Calculated properties

PBE run on GeHf2N4 (Pm) finished: density ρ = 7.452 g cm⁻³, ⟨dNN⟩ = 1.954 Å, length of lattice vector a = 8.365 Å, b-axis length = 3.393 Å, c lattice constant = 8.484 Å, β (conventional cell) = 116.0 degrees
PBEsol run on AlBP2 (P-4m2) finished: density ρ = 2.638 g cm⁻³, ⟨dNN⟩ = 2.110 Å, length of lattice vector a = 3.469 Å, c lattice constant = 5.217 Å, average nearest-neighbor distance at the 4-coordinate Al site = 2.313 Å
LDA run on CdHgO7V2 (C2) finished: density ρ = 5.858 g cm⁻³, average nearest-neighbor distance at the 6-coordinate Hg site = 2.331 Å
PBEsol run on NbSi6Ta2 (C222) finished: density ρ = 8.020 g cm⁻³, ⟨dNN⟩ = 2.566 Å, length of lattice vector a = 4.766 Å, b-axis length = 8.257 Å, c lattice constant = 6.560 Å, average nearest-neighbor distance at the 10-coordinate Si site = 2.682 Å
rev-vdW-DF2 run on Ge3PtS2Se2 (Imm2) finished: density ρ = 6.708 g cm⁻³, ⟨dNN⟩ = 2.574 Å, length of lattice vector a = 5.400 Å, b-axis length = 5.439 Å, c lattice constant = 10.70 Å, average nearest-neighbor distance at the 6-coordinate Pt site = 2.641 Å
r2SCAN run on ordered Ta0.25Nb0.75P (R-3m) finished: density ρ = 7.472 g cm⁻³, ⟨dNN⟩ = 2.523 Å, length of lattice vector a = 3.583 Å, c lattice constant = 34.99 Å, average nearest-neighbor distance at the 6-coordinate P site = 2.531 Å
PBEsol run on PbBi2SnO6 (P4/mmm) finished: density ρ = 8.719 g cm⁻³, ⟨dNN⟩ = 2.332 Å, length of lattice vector a = 6.097 Å, c lattice constant = 4.302 Å, average nearest-neighbor distance at the 6-coordinate Bi site = 2.154 Å
PBE run on CoPdSi2 (P4/mmm) finished: density ρ = 7.363 g cm⁻³, ⟨dNN⟩ = 2.481 Å, length of lattice vector a = 2.832 Å, c lattice constant = 6.228 Å, average nearest-neighbor distance at the 14-coordinate Pd site = 2.776 Å
PBE run on LaO6Sc2Y (P4/mmm) finished: density ρ = 5.183 g cm⁻³, ⟨dNN⟩ = 2.182 Å, length of lattice vector a = 4.047 Å, c lattice constant = 8.092 Å, average nearest-neighbor distance at the 6-coordinate Sc site = 2.024 Å
rev-vdW-DF2 run on Bi4GeTe7 (P-3m1) finished: density ρ = 7.492 g cm⁻³, ⟨dNN⟩ = 3.081 Å, length of lattice vector a = 4.389 Å, c lattice constant = 23.94 Å, average nearest-neighbor distance at the 6-coordinate Bi site = 3.174 Å [lab value: density = 7.61 g/cm³ (hexagonal), a = 4.352 Å (hexagonal)]
PBE run on S5V2 (Cmmm) finished: density ρ = 2.830 g cm⁻³, ⟨dNN⟩ = 2.270 Å, length of lattice vector a = 4.618 Å, b-axis length = 14.76 Å, c lattice constant = 4.513 Å, average nearest-neighbor distance at the 2-coordinate S site = 2.293 Å [lab value: S5V2 (phase not stated): density = 3 g/cm³ (288 to 298 K)]
PBE+D3(BJ) run on Se2Zr (P-3m1) finished: density ρ = 5.676 g cm⁻³, ⟨dNN⟩ = 2.684 Å, length of lattice vector a = 3.736 Å, c lattice constant = 6.032 Å, average nearest-neighbor distance at the 6-coordinate Zr site = 2.684 Å [lab value: density = 5.47 g/cm³, a = 3.77, c = 6.138 Å (octahedral coordination)]